First-principles data

Task: estimate the DFT (r2SCAN) result for trigonal Sn2TcO6 (space group P-31m).
Answer: formation energy -1.65 eV per atom

Q: What does r2SCAN+rVV10 give for Bi3SbTe6 (space group C2/m)?
A: The formation energy is -0.24 eV per atom.